Computed values

compound	space group	theory	E_form [eV per atom]	lab value
MgCa₂Ge₂O₇	P4̄2₁m	r2SCANh	-2.6	-
CaMnGe	P4/nmm	r2SCAN+rVV10	-0.6	-
CuCs₂O₂	I4/mmm	HSE06 hybrid DFT	-1.0	-
thallous molybdate	C2	DFT (PBE)	-1.6	-
K3AsO4	I-42m	HSE06 hybrid DFT	-1.7	K3AsO4 (phase not stated): formation enthalpy -1668.8 kJ/mol (298 K)
PbCa₂Cl₆	P6̄2m	r2SCAN+rVV10	-2.3	-
InPt₂Dy₂	P4/mbm	DFT (PBE)	-1.1	-
Al₂CuCa	Cmcm	r2SCAN meta-GGA	-0.4	-
ScFeCo2	Fm-3m	r2SCAN meta-GGA	-0.2	-
NbCu₂KS₄	Ama2	HSEsol	-1.0	-
CeBa₂O₄	Cmce	r2SCAN meta-GGA	-3.2	-
Ba₂SiSe₄	P2₁/m	HSEsol	-1.7	-
Ti₂CuNaO₆	Cmmm	r2SCAN meta-GGA	-2.4	-
terbium chromate(V)	I4₁/a	r2SCAN+U	-2.8	-
Al₄RhLaSi₂	P4/mmm	DFT (PBE)	-0.6	-
SnTl₄Se₂S₂	P1̄	r2SCAN+rVV10	-0.5	-
Sr2Ir3Zn14	R-3m	r2SCAN meta-GGA	-0.3	-
Mg2BN2H	Imm2	r2SCAN meta-GGA	-0.8	-
CrTl₂NaO₄	Imm2	r2SCAN+U	-1.5	-
CsNbS3	Cmc21	r2SCAN+rVV10	-1.3	-
perovskite barium zirconium trisulfide	Pnma	r2SCAN meta-GGA	-2.1	-
Sc₃ZrB₄O₁₂	R32	DFT (PBE)	-2.8	-
SnCoLi₂	F4̄3m	DFT (PBE)	-0.2	-
cesium hexachlorotechnetate(IV)	Fm3̄m	r2SCAN meta-GGA	-1.7	-
RbFeSBr2	Immm	r2SCAN+rVV10	-1.1	-
MnBr₂·2H₂O	Immm	r2SCAN+rVV10	-1.1	-
Sn₂K₃HO₃	P3̄m1	vdW-DF3-opt2	-1.2	-
InPaO4	C2/c	r2SCAN+rVV10	-3.1	-
RhPd₂Se₆	R3̄	r2SCAN meta-GGA	-0.4	-
Sr2Zn2SnN4	R-3m	r2SCAN+rVV10	-0.5	-
RhYSi	P4/nmm	r2SCAN+rVV10	-1.1	-
CoICl	Pna2₁	r2SCAN+rVV10	-0.6	-